r²SCAN+rVV10 with HSE06 band edges predicts that a bismuth vacancy defect in monoclinic BiIn2GaS6 [P2_1/m] has an emission FWHM at 300 K for electron capture in charge state -2 of 0.49 eV.
HSE predicts that the (0 0 1) surface of monoclinic MgH2Se2O8 [P2_1/c] (terminated by a half layer of Mg, with O beneath, from the bulk band edges) has an ionization potential (IP) of 10.10 eV.
r²SCAN with HSE06 band edges gives a tin atom occupying a bismuth lattice site in high-temperature monoclinic bismuth orthophosphate (remark: further charges may be stable) a trap level E_t − E_v (1+/1-) of 2.37 eV and a trap depth E_c − E_t (1+/1-) of 2.92 eV.
r²SCAN with HSE06 band edges predicts that a carbon atom occupying an oxygen lattice site in beta-lithium orthophosphate [Pmn2_1] (crystallographic site 4b, atomic coordinates (0.21, 0.69, 0.4)) has an unpaired electron count at charge +4 of 0.00, an unpaired electron count at charge +3 of 1, an unpaired electron count at charge +2 of 0.00, an unpaired electron count at charge +1 of 1, an unpaired electron count at charge 0 of 2 and an unpaired electron count at charge -1 of 1.
r²SCAN predicts that a small hole polaron in tetragonal CaZrV2O8 [I-4m2] has a self-trapping energy of 0.35 eV, a trap level above the valence band edge of 0.93 eV, a distortion energy E_dist of 0.58 eV and a migration barrier of 0.13 eV.
r²SCAN with HSE06 band edges gives a lithium atom occupying a magnesium lattice site in orthorhombic MgSeO3 (magnesium selenite) [Pnma] (remark: further charges may be stable) an unpaired electron count at charge 0 of 1 and an unpaired electron count at charge -1 of 0.00.
r²SCAN predicts that the (1 1 0) surface of tetragonal Y3Ir2 [I4/mcm] (Ir-terminated, with 4 Y beneath) has a work function φ of 3.07 eV.
r²SCAN predicts that the (10-11) surface of trigonal BaYPt2Zn2 [P-3m1] (terminated by a half layer of Y, with Pt beneath) has a mean of the two principal surface stresses (tension positive) of 0.3 N/m.
r²SCAN gives the (10-11) surface of rhombohedral Y8GeP3S4 [R-3m] (terminated by a half layer of Y, with GePS2 beneath) a work function φ of 2.51 eV.
r²SCAN predicts that the (1 1 0) surface of A15 Mo3Pt (Mo-terminated, with Mo and Mo beneath) has a work function φ of 3.77 eV.
r²SCAN predicts that the (1 1 0) surface of orthorhombic TiRuO4 [Cmmm] (O-terminated, with Ru beneath) has a work function φ of 5.59 eV.
HSE predicts that rhombohedral ScCl3 (scandium trichloride) [R-3] has a calculated monolayer energy gap of 5.41 eV.